Computed values

Rb2TlAg2Br7 [I4/mmm]
functional: r2SCAN+rVV10
band center ε_4d − E<sub>F</sub> of occupied Ag states: -3.85 eV
occupation n_4p per Br atom: 5.5
band center ε_4p − E<sub>F</sub> of occupied Br states: -2.01 eV

RaMgGe [P4/nmm]
functional: DFT-r2SCAN
reflectance trough wavelength: 440 nm
reflectance R(λ<sub>dip</sub>): 47 %

Ti<sub>2</sub>IrPdCu<sub>2</sub>In<sub>2</sub> [P-4m2]
functional: DFT-r2SCAN
stiffness coefficient c<sub>11</sub>: 241 GPa
stiffness coefficient c<sub>12</sub>: 84.8 GPa
stiffness coefficient c<sub>13</sub>: 152 GPa
stiffness coefficient c<sub>33</sub>: 168 GPa
stiffness coefficient c<sub>44</sub>: 70.0 GPa
stiffness coefficient c<sub>66</sub>: 11.5 GPa

Ni<sub>12</sub>IrGe<sub>3</sub> [P4/mmm]
functional: DFT-r2SCAN
mean atoms-in-molecules (AIM) charge on Ni: 0.00 e
mean atoms-in-molecules (AIM) charge on Ir: -0.51 e
mean atoms-in-molecules (AIM) charge on Ge: 0.18 e

SrCa<sub>2</sub>Cu<sub>2</sub>Ge<sub>2</sub> [R-3m]
functional: DFT-r2SCAN
ε′(633 nm): 24
imaginary part of the dielectric constant at a wavelength of 633 nm: 12

FeCrO<sub>2</sub>Br<sub>2</sub> [Pmm2]
functional: r2SCAN+U+rVV10
calculated minimum vertical gap between the valence and conduction bands: 1.40 eV

NaSrFe4As4 [Cmmm]
functional: DFT-r2SCAN
nearest-neighbour bond length d(Fe–As): 2.43 Å
nearest-neighbour bond length d(Na–As): 3.19 Å
nearest-neighbour bond length d(Sr–As): 3.25 Å

C5H12ClNO2 [P21]
functional: r2SCAN+rVV10 shifted to the HSE06 gap
n(589 nm) at 26° from c: 1.55
refractive index along the b axis at 589 nm: 1.61
principal refractive index at 589 nm (23° from a): 1.64